When the 12 In atoms in In-Ga-Zn oxide (amorphous, 1:4:1 metal atomic ratio) (defect-free quenched configuration #8) is calculated with DFT (r2SCAN) (remark: such values missed their lab check, which had only other elements; a learned potential made the glass), the mean absolute ¹¹⁵In quadrupolar coupling constant C_Q over all sites is 168 MHz, the mean abs(C_Q) of ¹¹⁵In (3 sites, In–O CN = 5) is 172 MHz and the mean abs(C_Q) of ¹¹⁵In (7 sites, In–O CN = 6) is 152 MHz.
We ran DFT (r2SCAN) on the 60 In atoms in amorphous indium-zinc oxide (5:1 In:Zn) (defect-free quenched configuration #4) (remark: such values missed their lab check, which had only other elements; a learned potential made the glass) and found that its mean absolute ¹¹⁵In quadrupolar coupling constant C_Q over all sites is 188 MHz, its mean abs(C_Q) of ¹¹⁵In (3 sites, In–O CN = 4) is 260 MHz, its mean abs(C_Q) of ¹¹⁵In (22 sites, In–O CN = 5) is 207 MHz and its mean abs(C_Q) of ¹¹⁵In (35 sites, In–O CN = 6) is 170 MHz.
We ran DFT (r2SCAN) on the 28 In atoms in In-Ga-Zn oxide (amorphous, 2:1:2 metal atomic ratio) (defect-free quenched configuration #7) (remark: such values missed their lab check, which had only other elements; a learned potential made the glass) and found that its mean absolute ¹¹⁵In quadrupolar coupling constant C_Q over all sites is 210 MHz, its mean abs(C_Q) of ¹¹⁵In (3 sites, In–O CN = 4) is 243 MHz, its mean abs(C_Q) of ¹¹⁵In (9 sites, In–O CN = 5) is 229 MHz and its mean abs(C_Q) of ¹¹⁵In (16 sites, In–O CN = 6) is 194 MHz.
When the 60 In atoms in amorphous In-Ga-Zn oxide (In:Ga:Zn = 10:1:1) (defect-free, quenched sample 5) is calculated with HSE06 on r²SCAN geometries (remark: such values missed their lab check, which had only other elements; a learned potential made the glass), the mean absolute ¹¹⁵In quadrupolar coupling constant C_Q over all sites is 208 MHz, the mean abs(C_Q) of ¹¹⁵In (31 sites, In–O CN = 5) is 223 MHz and the mean abs(C_Q) of ¹¹⁵In (29 sites, In–O CN = 6) is 192 MHz.